DFT results

compound, space group, theory, result
Ta3NbC4, Pm-3m, r2SCAN, mean atomic volume 11.2 Å³/atom
Ga3PAsSb, "Cm, No. 8", PBE, formation energy per atom -0.28 eV atom⁻¹
SnHfNO, "R3m, No. 160", MACE-MPA-0 (machine-learned potential), mean atomic volume 18.5 Å³/atom
Ga4P2AsSb, R3m, GFN1-xTB (tight binding), Hill shear modulus 12.32 GPa; Young's modulus E in the Hill approximation 34.66 GPa; elastic stiffness coefficient c11 79.72 GPa; elastic stiffness coefficient c12 68.83 GPa; elastic stiffness coefficient c13 34.53 GPa; elastic stiffness coefficient c33 120.0 GPa